Calculated properties

Compound  Space group  Case  Functional  Remark  Result  experiment
Al<sub>7</sub>Ga<sub>4</sub>MgNb<sub>3</sub>O<sub>24</sub>  Cm  -  r2SCAN  without LO-TO splitting  top zone-centre optical mode 879 cm^-1  -
AgI  F-43m  -  r2SCAN  -  ΔH<sub>f</sub> -0.31 eV per atom  formation enthalpy = -14.91 kcal/mol (zinc blende (γ))
Rh<sub>6</sub>Sn<sub>5</sub>Bi intermetallic  P-6  -  r2SCAN  -  300 K resistivity of 8-nm-wide square nanowires calculated with the r²SCAN functional 7.8 μΩ cm  -
indium gallium telluride InGaTe<sub>5</sub>  I-4  (101) surface plane  r2SCAN  -  surface energy γ 0.27 J m⁻²  -
bismuth nickel oxide BiNi<sub>2</sub>O<sub>4</sub>  Fd-3m  -  r²SCAN+DMFT at 600 K, paramagnetic, with an assumed rate for phonons  -  ρ<sub>DMFT</sub>(600 K) 287 μΩ cm; thermopower at 600 K from DMFT 24 uV/K  -
CsHg2AlTe4  P3121  -  HSE06  -  computed E<sub>g</sub> 1.88 eV  -
B<sub>2</sub>C<sub>2</sub>W<sub>3</sub>  P6<sub>3</sub>/mmc  -  time-dependent r²SCAN  -  energy of the dominant peak in the electron energy-loss spectrum from time-dependent DFT 27.1 eV  -
SrFe4O7  P-31c  -  HSE06  -  computed E<sub>g</sub> 3.31 eV  -
strontium titanium oxide Sr<sub>2</sub>TiO<sub>3</sub>  Immm  -  r2SCAN  -  incompressibility 105 GPa  -
As<sub>4</sub>GeMg<sub>2</sub>Si  I-4  -  r²SCAN+rVV10  -  modulus of elasticity in shear 30 GPa; Young's modulus E 78 GPa  -
potassium copper selenide KCu<sub>3</sub>Se<sub>2</sub>  P-3m1  -  r2SCAN  -  ε<sub>∞</sub> (r2SCAN) 5.96  -
Be4Al2O7  R3m  -  r2SCAN  -  ΔH<sub>f</sub> -2.97 eV per atom  -
strontium tin telluride SrSn<sub>4</sub>Te<sub>5</sub>  I4  temperature: 600, bands: hse06, carriers: holes, doping: 19  perturbation theory (r²SCAN)  -  ε<sub>∞</sub> (AMSET input) 26.6  -
NPTi<sub>2</sub>  P6<sub>3</sub>/mmc  spin-orbit: if heavy  r2SCAN  -  phonon-limited resistivity at 300 K along the most conductive direction (r2SCAN, with any spin-orbit correction) 20.99 μΩ cm; r2SCAN electrical resistivity anisotropy ratio (max/min, including any SOC correction) 1.02; electrical resistivity due to phonon scattering at 77 K in the Ziman approximation, using r2SCAN with any correction for spin-orbit interaction 1.05 μΩ cm; (1/ρ)(dρ/dT) of the phonon-limited resistivity at 300 K in r2SCAN with any SOC correction 0.467 % per K; Drude momentum relaxation time of electrons at 300 K in r2SCAN, with any spin-orbit coupling correction included 31.5 fs; ħω_p (r²SCAN) 2.70 eV  -
Pb3Cu2O4  P4/mnc  -  r²SCAN+U  -  computed direct band gap 2.37 eV; computed band gap with SOC 2.20 eV  -
Fe2VO5  C2/c  -  r²SCAN+U  -  magnetization M 0.00 Bohr magnetons per atom  -
yttrium zirconium oxide YZrO<sub>3</sub>  C2  -  r2SCAN  -  ΔH<sub>f</sub> -3.57 eV per atom  -
platinum gallium germanide Pt<sub>2</sub>GaGe<sub>3</sub>  P-4m2  -  r2SCAN  -  computed E<sub>g</sub> 0.00 eV  -
bismuth tin telluride BiSnTe  P-3m1  -  r2SCAN  -  magnetization M 0.00 Bohr magnetons per atom  -
GaTe (gallium(II) telluride)  P-3m1  temperature: 600, bands: hse06, carriers: holes, doping: 19  strained cells' stresses (r²SCAN+rVV10)  -  longitudinal elastic stiffness given to AMSET 47 GPa  -
zinc-blende ZnSe  F-43m  (110) surface  r²SCAN+rVV10  -  valence band maximum below the vacuum level 5.95 eV  ionisation energy = 6.82 eV ((110) face, photothreshold)
Ba2ZnBi2  Ibam  -  r²SCAN+rVV10  -  incompressibility 33 GPa  -
sodium beryllium fluoride Na<sub>3</sub>BeF<sub>5</sub>  I4/mcm  -  r2SCAN  -  magnetization M 0.00 Bohr magnetons per atom  -
As<sub>2</sub>Ge<sub>4</sub>Ni (211) surface  Pnma  NM calculation  r2SCAN  -  surface energy γ 0.60 J m⁻²  -